Q: What does r2SCAN meta-GGA give for Ti2NbAlC [P4/mmm]?
A: The bare plasma frequency ωpl is 2.13 eV, the Fermi velocity vF (rms) is 3.16 ×10⁵ m/s, the λ × ρ0 is 36.0 ×10⁻¹⁶ Ω m², the lowest plasma frequency ωp is 2.09 eV, the Drude plasma energy (maximum over directions) is 2.21 eV and the product of bulk resistivity and mean free path (ρ0λ) along the optimal axis is 31.6 ×10⁻¹⁶ Ω m².

Task: estimate the r2SCAN meta-GGA result for Zn2Pt2ScSr [#164].
Answer: bare plasma frequency ωpl 4.66 eV, Fermi velocity vF (rms) 4.79 ×10⁵ m/s, λ × ρ0 12.6 ×10⁻¹⁶ Ω m², lowest plasma frequency ωp 2.81 eV, Drude plasma energy (maximum over directions) 5.35 eV and product of bulk resistivity and mean free path (ρ0λ) along the optimal axis 10.0 ×10⁻¹⁶ Ω m²

Task: estimate the r2SCAN meta-GGA result for GaAg2Mg3Y3 [#189].
Answer: bare plasma frequency ωpl 3.55 eV, Fermi velocity vF (rms) 4.09 ×10⁵ m/s, λ × ρ0 17.2 ×10⁻¹⁶ Ω m², lowest plasma frequency ωp 2.75 eV, Drude plasma energy (maximum over directions) 4.77 eV and product of bulk resistivity and mean free path (ρ0λ) along the optimal axis 10.1 ×10⁻¹⁶ Ω m²

Task: estimate the r2SCAN meta-GGA result for Ga2AgSr [#166].
Answer: bare plasma frequency ωpl 4.75 eV, Fermi velocity vF (rms) 6.88 ×10⁵ m/s, λ × ρ0 17.6 ×10⁻¹⁶ Ω m², lowest plasma frequency ωp 2.56 eV, Drude plasma energy (maximum over directions) 5.53 eV and product of bulk resistivity and mean free path (ρ0λ) along the optimal axis 13.8 ×10⁻¹⁶ Ω m²